At the DFT (r2SCAN) level, Ba10Y5Cu15O33 (space group P-1) shows a nearest neighbours (Cu–O) of 1.80 Å, a nearest neighbours (Y–O) of 2.38 Å and a nearest neighbours (Ba–O) of 2.69 Å.
According to DFT (r2SCAN), La2MgAg4Sn3 (space group P-4m2) has a nearest neighbours (Ag–Sn) of 2.66 Å, a nearest neighbours (Mg–Ag) of 2.78 Å and a nearest neighbours (La–Sn) of 3.41 Å.